Computed values

Task: estimate the HSE06-D3(BJ)//r²SCAN+rVV10 result for a neutral Sn atom on C's site in H-covered diamond(111) (simulation box cross-sectional area: 0.88 nm2) (remark: r2SCAN+rVV10 missed its lab check; includes a rearrangement of the surface).
Answer: segregation energy from the eighth atomic layer to the top atomic layer (negative if favourable) -6.45 eV, segregation energy from the eighth atomic layer to the second atomic layer (negative if favourable) -4.16 eV, segregation energy from the eighth atomic layer to the third atomic layer (negative if favourable) -1.73 eV and segregation energy from the eighth atomic layer to the fourth atomic layer (negative if favourable) -0.30 eV

Q: What does RPBE//r²SCAN+rVV10 give for a neutral Sb atom on Ge's site in Ge(111):H (slab model with a 1.25 nm² lateral cell) (remark: r2SCAN+rVV10 missed its lab check)?
A: The segregation energy from the eighth atomic layer to the top atomic layer (negative if favourable) is 0.43 eV, the segregation energy from the eighth atomic layer to the second atomic layer (negative if favourable) is 0.18 eV, the segregation energy from the eighth atomic layer to the third atomic layer (negative if favourable) is 0.00 eV, the segregation energy from the eighth atomic layer to the fourth atomic layer (negative if favourable) is 0.03 eV and the segregation energy from the eighth atomic layer to the top atomic layer, with that site's H gone to the gas as ½ H2 (negative if favourable) is -1.20 eV.

Task: estimate the r²SCAN+rVV10 result for a neutral P atom on As's site in bare GaAs (001) slab with a c(4×4)β surface reconstruction (slab model with a 1.28 nm² lateral cell) (remark: this method missed its lab check).
Answer: segregation energy from the eighth atomic layer to the top atomic layer (negative if favourable) 0.39 eV, segregation energy from the eighth atomic layer to the second atomic layer (a fourfold site next to two anions) (negative if favourable) 0.10 eV, segregation energy from the eighth atomic layer to the second atomic layer (a threefold site next to one anion) (negative if favourable) 0.24 eV, segregation energy from the eighth atomic layer to the fourth atomic layer (negative if favourable) -0.09 eV and segregation energy from the eighth atomic layer to the sixth atomic layer (negative if favourable) 0.01 eV

Task: estimate the ωB97M-V//r²SCAN+rVV10 result for a neutral Sb atom on As's site in bare GaAs (001) slab with a c(4×4)β surface reconstruction (slab model with a 1.28 nm² lateral cell) (remark: r2SCAN+rVV10 missed its lab check).
Answer: segregation energy from the eighth atomic layer to the top atomic layer (negative if favourable) -0.81 eV, segregation energy from the eighth atomic layer to the second atomic layer (a fourfold site next to two anions) (negative if favourable) -0.36 eV, segregation energy from the eighth atomic layer to the second atomic layer (a threefold site next to one anion) (negative if favourable) -0.48 eV, segregation energy from the eighth atomic layer to the fourth atomic layer (negative if favourable) -0.20 eV and segregation energy from the eighth atomic layer to the sixth atomic layer (negative if favourable) 0.04 eV

Q: What does HSE06-D3(BJ)//r²SCAN+rVV10 give for a neutral Ga atom on Si's site in Si(111):H (slab model with a 1.15 nm² lateral cell) (remark: r2SCAN+rVV10 missed its lab check)?
A: The segregation energy from the eighth atomic layer to the top atomic layer (negative if favourable) is 0.23 eV, the segregation energy from the eighth atomic layer to the second atomic layer (negative if favourable) is 0.12 eV, the segregation energy from the eighth atomic layer to the third atomic layer (negative if favourable) is -0.01 eV, the segregation energy from the eighth atomic layer to the fourth atomic layer (negative if favourable) is 0.01 eV and the segregation energy from the eighth atomic layer to the top atomic layer, with that site's H gone to the gas as ½ H2 (negative if favourable) is -0.25 eV.

Q: What does r²SCAN+rVV10 give for a neutral B atom on Ge's site in Ge(111):H (slab model with a 1.25 nm² lateral cell) (remark: this method missed its lab check)?
A: The segregation energy from the eighth atomic layer to the top atomic layer (negative if favourable) is -0.36 eV, the segregation energy from the eighth atomic layer to the second atomic layer (negative if favourable) is -0.10 eV, the segregation energy from the eighth atomic layer to the third atomic layer (negative if favourable) is -0.04 eV, the segregation energy from the eighth atomic layer to the fourth atomic layer (negative if favourable) is 0.01 eV and the segregation energy from the eighth atomic layer to the top atomic layer, with that site's H gone to the gas as ½ H2 (negative if favourable) is 0.63 eV.